Calculations on diffusion of S along the fcc Ir Σ5 (310)[001] symmetric tilt GB with r2SCAN (remark: this method missed its lab check) yield an energy of the substitutional S above the most stable state of S there of 0.56 eV and an energy of the S interstitial or interstitialcy above the most stable state of S there of 0.00 eV. Calculations on S diffusion along the Σ5 (001) twist grain boundary in fcc Cu with RPBE (remark: the same calculation in r2SCAN missed its lab check) yield an energy of the substitutional S above the most stable state of S there of 0.00 eV, an energy of the pair of substitutional S and a vacancy on Cu sites above the most stable state of S there of 0.15 eV and an energy of the S interstitial or interstitialcy above the most stable state of S there of 0.18 eV.